| Formula | System | Method | Remark | Direct multiphonon-emission cross section for valence-band hole capture at 300 K, q = 0 [cm²] |
|---|---|---|---|---|
| β-Si3N4 | N-site As, at the N site with 3 Si neighbors (average distance 1.73 Å), spin moment 1 μB in the +1 charge state and 0 μB in the 0 charge state, with the 0 charge state in a metastable structure | DD-r²SCAN + one-dimensional multiphonon theory with HSE06 coupling | one charge is never the lowest (negative U); other routes probably dominate; such values missed their lab check badly, and real capture can be far faster | 2.6e-23 |